Q: What does r2SCAN on r2SCAN+rVV10 cells give for amorphous silicon oxycarbide with 9% C and no H (remark: the glass is a bond-switching model)?
A: The static dielectric constant is 4.67 and the electronic dielectric constant is 2.57.